Within PBEsol, Ni3Zr5 in P4/mmm, no. 123 is found to have a DOS near E_F (about ±0.2 eV) of 1.053 states/eV per atom.
Within r2SCAN, RuRh in P-3m1 (+3% uniaxial strain along [11-20]) is found to have a DOS near E_F (about ±0.2 eV) of 1.193 states/eV per atom, an E_strained − E_unstrained of 14.67 meV/atom and a uniaxial tensile stress (negative in compression) of 11.20 GPa.
Within PBEsol, Nb3MoRu2 in P4/mmm (remark: doubtful) is found to have a DOS near E_F (about ±0.2 eV) of 0.773 states/eV per atom.
Within r2SCAN, CuMoPd2 in I4/mmm, no. 139 is found to have a DOS near E_F (about ±0.2 eV) of 0.753 states/eV per atom and a mean magnitude of the group velocity on the Fermi surface of 3.113 10⁵ m/s.
CuK2Na2PdS4 in Cm, no. 8 was studied in r2SCAN, where its DOS near E_F (about ±0.2 eV) equals 0.269 states/eV per atom.
Within r2SCAN, V3Sb in Cmcm is found to have a DOS near E_F (about ±0.2 eV) of 0.662 states/eV per atom, a polycrystalline shear modulus in the Voigt-Reuss-Hill approximation of 48.16 GPa, an E_VRH of 130.6 GPa, a ν_H of 0.356, a longitudinal wave speed c_L in a polycrystal of 5.349 km s⁻¹ and a transverse acoustic velocity v_T in polycrystalline form of 2.532 km s⁻¹.
AsS2SnY4 in P2/m, no. 10 (lattice fixed to that of Y4SnSbS2) was studied in WC, where its DOS near E_F (about ±0.2 eV) equals 0.359 states/eV per atom.
Within r2SCAN, Mo2NbO6Ti in R3, no. 146 is found to have a DOS near E_F (about ±0.2 eV) of 0.197 states/eV per atom and a largest local spin magnetic moment μ_spin of 1.848 Bohr magnetons.
TaNbCo2Si4 in P-4m2 was studied in HSEsol, where its DOS near E_F (about ±0.2 eV) equals 0.496 states/eV per atom.
Within LDA, CuZn7 in Fmmm, no. 69 is found to have a DOS near E_F (about ±0.2 eV) of 0.303 states/eV per atom.
Within PBEsol+SOC, URhIn in P-62m (+1% biaxial strain in the (0001) plane) is found to have a DOS near E_F (about ±0.2 eV) of 1.879 states/eV per atom, a largest local spin magnetic moment μ_spin of 1.432 Bohr magnetons and a maximum absolute m_orb over all atomic sites of 1.990 Bohr magnetons.
Within HSE06, InRu2Y3 in P4/mmm, no. 123 ([100] axis strained uniaxially by -1%) is found to have a DOS near E_F (about ±0.2 eV) of 0.421 states/eV per atom, an E_strained − E_unstrained of 1.119 meV/atom and a uniaxial tensile stress (negative in compression) of -1.429 GPa.